Computed values

## MgCp2 adsorbed on dried amorphous SiO2, with strained, exposed Si and 1.4 free OH per nm², coverage 0.69 per nm², reacted: split into MgC5H5 (on O) and C5H5 (on Si), 5 Mg-C bonds opened
rev-vdW-DF2//r²SCAN+rVV10 results
remark: the same calculation in r2SCAN+rVV10 missed its lab check; one small patch, and a learned potential made the glass; the surface is metastable, as it has a lower form; other products may be lower
reactive adsorption energy from the gas (negative if exothermic): -2.22 eV

## (110)-oriented germanium with hydrogen surface termination outside the reaction site, band of the antisymmetric C-H stretch of CH3 bonded to Si (2 modes per cell) at the reacting site after the step SiH3CH3(g) → SiH2CH3* + H* (at two bonded surface atoms (bare Ge and bare Ge)), cell area 1.4 nm²
rev-vdW-DF2 results
remark: the product may have lower forms
mean length of the stretching bonds: 1.102 Å

## gaseous Fe(CO)3, name: tricarbonyliron
ωB97M-V//ωB97X-D3(BJ) results
remark: a ground state's spin is unsure
Fe 3d share of the extra electron's orbital in the relaxed anion: 44 %
C 2p share of the extra electron's orbital in the relaxed anion: 31 %
O 2p share of the extra electron's orbital in the relaxed anion: 18 %
share of the extra electron's orbital in the relaxed anion that lies outside the free atoms' occupied shells: 4 %
root-mean-square radius of the extra electron's orbital in the relaxed anion: 1.7 Å

## HCl on bare C-type (bixbyite) Y2O3(111), coverage 0.52 per nm², reacted: split into Cl (on Y) and H (on O), 1 Cl-H bond opened
HSE06-D3//r²SCAN+rVV10 results
remark: not checked against measurements; other products may be lower
reactive adsorption energy from the gas (negative if exothermic): -3.57 eV

## a-InGaZnO4 model prepared by cooling at 3 K/ps, nearest metal to an H on metal at an O vacancy holding one H (charge +1)
LAK ΔSCF on r²SCAN geometries results
remark: not checked against measurements; a learned potential made the glass; some sites include a lasting rearrangement of the glass
scatter (1σ) of the core-level In 3d binding-energy shift (over 5 sites where that is In): 0.43 eV
scatter (1σ) of the core-level Zn 2p binding-energy shift (over 7 sites where that is Zn): 0.32 eV

## ionizing electron–Ru(CO)2 collision in the gas phase that yields the Ru(CO) cation, a neutral CO fragment and 2 free electrons
r²SCAN-D4//ωB97X-D3(BJ) results
remark: not checked against measurements
thermochemical threshold energy at 0 K: 9.86 eV

## thermal ALD of RhSi on Si-terminated MnP-type RhSi(011) (b < a < c) using RhCl3 followed by SiH3N(CH3)2, doses: 10 Pa for 2 s then 100 Pa for 10 s, with 5 s purges
a mean-field microkinetic model on rev-vdW-DF2 (worse than guessing on published processes) results
remark: this model missed its lab check; growth from the precursor alone may be false; some by-products' volatility is assumed; saturation is unsure, as dense layers rebuild the surface; by-products leave only because the model's crowding weakens their binding; self-limited growth, with solid SiC favoured; the amount may depend on the film's assumed reach; growth may be false, as a reactant would probably just condense
net Rh growth per cycle (100 °C): 10 atoms/nm²
net Si growth per cycle (100 °C): 14 atoms/nm²

## interstitial O2 in amorphous InGaZnO_x (In:Ga:Zn = 1:4:1), site next to a void, relaxing at q = 0 to triplet O2 with no O–metal bonds, Fermi level at the CBM, referenced to gas-phase O2
HSE06 (relaxed in HSE06) results
remark: a learned potential made the glass; not checked against measurements, and a related check on crystals missed; without dispersion; one site in one model
formation energy (charge 0): 1.36 eV
formation energy (charge -1): 0.62 eV
formation energy (charge -2): -0.11 eV

## Cu substituting for Al at the Σ5 (310)[001] symmetric tilt grain boundary in RuAl with the CsCl structure, Γ = 1/0.84 atoms/nm²
DFT-r2SCAN results
remark: not checked against measurements
Rice-Wang change in the work of separation per solute atom (negative if embrittling) (solute left where the cleavage finds it): 0.35 eV
change in the work of separation per area (solute left where the cleavage finds it): 0.07 J/m²
free-surface segregation energy from a substitutional site in bulk RuAl (negative if bound) (solute left where the cleavage finds it): -0.48 eV

## gas-phase reaction MoOCl4 + C6H5OH → Mo(OC6H5)(OH)Cl4, second reactant: a molecular model of a phenolic hydroxyl; surface modeled: an oxidised carbon mask, or a resist
transition-state theory with Eckart tunneling on PBE0-D3(BJ)//ωB97X-D3(BJ) results
remark: not checked against measurements
log10 of the rate constant in cm³ molecule⁻¹ s⁻¹ (100 °C, high-pressure limit): -28.0
log10 of the rate constant in cm³ molecule⁻¹ s⁻¹ (200 °C, high-pressure limit): -25.5
log10 of the rate constant in cm³ molecule⁻¹ s⁻¹ (300 °C, high-pressure limit): -23.8
log10 of the rate constant in cm³ molecule⁻¹ s⁻¹ (400 °C, high-pressure limit): -22.6

## amorphous indium gallium zinc oxide with an atomic ratio of In:Ga:Zn = 4:1:1, Ga atom (bonded to 4 O; 2.24 Å from the defect) at interstitial H (charge -1; as H on metal; nearest metals Zn at 1.7 Å, In at 2.1 Å, Ga at 2.2 Å, In at 3.2 Å and In at 3.7 Å)
LAK on r²SCAN geometries results
remark: such values missed their lab check; a learned potential made the glass; usually not the lowest form at this charge; includes a lasting rearrangement of the glass
quadrupole coupling C_Q of ⁷¹Ga: -18.7 MHz

## gas-phase dissociation i-C3F7 → CF3CF + CF3, parent molecule: heptafluoroisopropyl radical
r²SCAN-D4//ωB97X-D3(BJ) results
remark: not checked against measurements
bond dissociation energy at 0 K: 3.91 eV